DFT results

When the reaction O-H* + SiMe2(nBu)(NMe2) → O-SiMe2(nBu)* + HNMe2 (SiMe2(nBu)(NMe2) = butyl(dimethylamino)dimethylsilane) on amorphous SiO2 with a methylated surface, used as a model of SiOCH, having 2.8 Si-CH3 and 1.4 OH per square nanometer (1.45 nm² periodic slab, gas held at 10 Pa) is calculated with transition-state theory on optB88-vdW//r²SCAN+rVV10 (remark: not checked against measurements; one patch of a glass that a learned potential made; the slab may have a lower form), the log10 of the rate coefficient for desorption of the gaseous product in s⁻¹ at 250 °C is 13.0.